Calculated properties

vdW-DF3-opt1 gives LiAlTe2 (lithium aluminum telluride) [P3m1] a calculated band gap E_g of 0.6 eV.
DFT-HSE06 predicts that YTi2N3 [P-3m1] (keeping the YHf2N3 lattice) has a calculated band gap E_g of 0.0 eV.
TM gives Sr2CdS3 [Immm] a calculated band gap E_g of 2.3 eV.
HSE06+D3(BJ) predicts that Sb4Se4ICl3 [Cm] has a calculated band gap E_g of 1.0 eV.